Simulation summary

Within ωB97M-V/SMD//B3LYP-D4, the second transition state in the aqueous cleavage of the Si-O bond of Si(OH)3-OH by acetic acid (3 further explicit waters, etchant at 1 mol/L, associative path; at this point: Si-O breaks) is found to have a Si-O Wiberg bond order (bond to the leaving group) of 0.23, an intrinsic atomic orbital charge on the central Si of 1.90 e and an intrinsic atomic orbital charge on the leaving O of -0.73 e.
the first intermediate in the aqueous cleavage of the Si-O bond of Si(OH)3-OSiH3 (a cluster model of SiO2) by HF with acetic acid (3 further explicit waters, etchant at 1 mol/L, its parts already together, associative path; at this point: adduct) was studied in ωB97M-V/SMD//B3LYP-D4, where its Si-O Wiberg bond order (bond to the leaving group) equals 0.53, its intrinsic atomic orbital charge on the central Si equals 1.91 e, its intrinsic atomic orbital charge on the leaving O equals -1.02 e and its Si-F Wiberg bond order (new bond) equals 0.49.
the third transition state of the Si-O cleavage reaction in the aqueous etching of SiO₂ by H₃PO₄ (modeled with the SiF₃-OSi(OH)₂F cluster) (3 further explicit waters, etchant at 1 mol/L, associative path; at this point: H transfer) was studied in ωB97M-V/SMD//B3LYP-D4, where its Si-O Wiberg bond order (bond to the leaving group) equals 0.43, its intrinsic atomic orbital charge on the central Si equals 1.97 e and its intrinsic atomic orbital charge on the leaving O equals -0.91 e.
Within ωB97M-V/SMD//B3LYP-D4, the second intermediate in the aqueous cleavage of the Si-O bond of Si(OH)2-O in the ring Si(OH)2O(SiH2O)3 (a cluster model of SiO2) by H3PO4 (3 further explicit waters, etchant at 1 mol/L, associative path; at this point: adduct) is found to have a Si-O Wiberg bond order (bond to the leaving group) of 0.31, an intrinsic atomic orbital charge on the central Si of 1.88 e and an intrinsic atomic orbital charge on the leaving O of -0.84 e.
Within ωB97M-V/SMD//B3LYP-D4, the third transition state in the aqueous cleavage of the Si-O bond of Si(OH)3-OCH3 (a cluster model of deposited SiO2) by HF2⁻ (3 further explicit waters, etchant at 1 mol/L, associative path; at this point: Si-O breaks) is found to have a Si-O Wiberg bond order (bond to the leaving group) of 0.24, an intrinsic atomic orbital charge on the central Si of 1.93 e and an intrinsic atomic orbital charge on the leaving O of -0.59 e.
Within ωB97M-V/SMD//B3LYP-D4, the second transition state in the aqueous cleavage of the Si-O bond of Si(OSiH3)(OH)2-OSiH3 (a cluster model of SiO2) by OH⁻ (3 further explicit waters, etchant at 1 mol/L, associative path; at this point: Si-O breaks) is found to have a Si-O Wiberg bond order (bond to the leaving group) of 0.22, an intrinsic atomic orbital charge on the central Si of 1.89 e and an intrinsic atomic orbital charge on the leaving O of -1.06 e.
the fifth transition state in the aqueous cleavage of the Si-O bond of Si(OH)3-OGa(OH)2(H2O) (a cluster model of a silicate of Ga) by HF with H3O⁺ (3 further explicit waters, etchant at 1 mol/L, its parts already together, associative path; at this point: Si-O breaks) was studied in ωB97M-V/SMD//B3LYP-D4, where its Si-O Wiberg bond order (bond to the leaving group) equals 0.20, its intrinsic atomic orbital charge on the central Si equals 1.96 e and its intrinsic atomic orbital charge on the leaving O equals -0.85 e.
the third transition state in the aqueous cleavage of the Si-O bond of Si(OSiH3)2(NH2)-OSiH3 (a cluster model of silicon oxynitride) by acid hydrolysis with H3O⁺ (3 further explicit waters, etchant at 1 mol/L, associative path; at this point: H transfer) was studied in ωB97M-V/SMD//B3LYP-D4, where its Si-O Wiberg bond order (bond to the leaving group) equals 0.45, its intrinsic atomic orbital charge on the central Si equals 1.86 e and its intrinsic atomic orbital charge on the leaving O equals -0.90 e.
Within ωB97M-V/SMD//B3LYP-D4, the first transition state in the aqueous cleavage of the Si-O bond of Si(NH2)(OH)2-OSiH3 (a cluster model of silicon oxynitride) by F⁻ (3 further explicit waters, etchant at 1 mol/L, associative path; at this point: Si-F forms) is found to have a Si-O Wiberg bond order (bond to the leaving group) of 0.65, an intrinsic atomic orbital charge on the central Si of 1.87 e, an intrinsic atomic orbital charge on the leaving O of -1.03 e and a Si-F Wiberg bond order (forming bond) of 0.18.
the fourth transition state in the aqueous cleavage of the Si-O bond of Si(NH2)3-OSiH3 (a cluster model of silicon oxynitride) by water (helped by H3PO4) (3 further explicit waters, etchant at 1 mol/L, associative path; at this point: H transfer) was studied in ωB97M-V/SMD//B3LYP-D4, where its Si-O Wiberg bond order (bond to the leaving group) equals 0.70, its intrinsic atomic orbital charge on the central Si equals 1.82 e and its intrinsic atomic orbital charge on the leaving O equals -1.01 e.
the second intermediate in the aqueous cleavage of the Si-O bond of Si(OH)2F-OSiH3 (a cluster model of SiO2) by water (helped by H2PO4⁻) (3 further explicit waters, etchant at 1 mol/L, associative path; at this point: adduct) was studied in ωB97M-V/SMD//B3LYP-D4, where its Si-O Wiberg bond order (bond to the leaving group) equals 0.50, its intrinsic atomic orbital charge on the central Si equals 1.90 e and its intrinsic atomic orbital charge on the leaving O equals -1.00 e.
Within ωB97M-V/SMD//B3LYP-D4, the first intermediate in the aqueous cleavage of the Si-O bond of Si(OH)2-O in the ring Si(OH)2O(SiH2O)3 (a cluster model of SiO2) by acid hydrolysis with H3O⁺ (3 further explicit waters, etchant at 1 mol/L, associative path; at this point: adduct) is found to have a Si-O Wiberg bond order (bond to the leaving group) of 0.61, an intrinsic atomic orbital charge on the central Si of 1.89 e and an intrinsic atomic orbital charge on the leaving O of -1.03 e.
Within ωB97M-V/SMD//B3LYP-D4, the first intermediate in the aqueous cleavage of the Si-O bond of Si(OSiH3)2F-OSiH3 (a cluster model of SiO2) by water (helped by ethylenediamine) (3 further explicit waters, etchant at 1 mol/L, associative path; at this point: adduct) is found to have a Si-O Wiberg bond order (bond to the leaving group) of 0.51, an intrinsic atomic orbital charge on the central Si of 1.88 e and an intrinsic atomic orbital charge on the leaving O of -1.01 e.
Within ωB97M-V/SMD//B3LYP-D4, the first transition state in the aqueous cleavage of the Si-O bond of Si(CH3)3-OSiH3 (a cluster model of a low-k organosilicate) by water (helped by H2SO4) (3 further explicit waters, etchant at 1 mol/L, its parts already together, associative path; at this point: Si-O forms and H transfer) is found to have a Si-O Wiberg bond order (bond to the leaving group) of 0.43, an intrinsic atomic orbital charge on the central Si of 1.51 e, an intrinsic atomic orbital charge on the leaving O of -0.84 e and a Si-O Wiberg bond order (forming bond) of 0.20.
TS1 (Si(OSiH₃)F₂-OSiH₃ + HF, Si–O cleavage, SiO₂ cluster model, aq.) (3 further explicit waters, etchant at 1 mol/L, associative path; at this point: Si-F forms and 2 H transfers) was studied in ωB97M-V/SMD//B3LYP-D4, where its Si-O Wiberg bond order (bond to the leaving group) equals 0.73, its intrinsic atomic orbital charge on the central Si equals 2.02 e, its intrinsic atomic orbital charge on the leaving O equals -1.01 e and its Si-F Wiberg bond order (forming bond) equals 0.17.
Within ωB97M-V/SMD//B3LYP-D4, the second transition state in the aqueous cleavage of the Si-O bond of SiF3-OSO2OH (a cluster model of SiO2 in sulfuric acid) by OH⁻ (3 further explicit waters, etchant at 1 mol/L, associative path; at this point: H transfer) is found to have a Si-O Wiberg bond order (bond to the leaving group) of 0.63, an intrinsic atomic orbital charge on the central Si of 2.03 e and an intrinsic atomic orbital charge on the leaving O of -0.96 e.